First-principles data

With rev-vdW-DF2, we obtain for an ordered monolayer of the thiol C18H38S (R-SH → RS* + H*, R = octadecyl, H* on a surface anion) on clean TiO2 anatase (101) (areal density 2.58 nm⁻², 1-molecule supercell) (remark: protons moved, so the layer isn't quite the equation's product) a total number of gauche linkages in the tails of 0 per cell, an average number of bonds between adsorbate and surface, N_b of 1 per molecule and a S(molecule)–Ti(surface) bond length of 2.73 angstrom.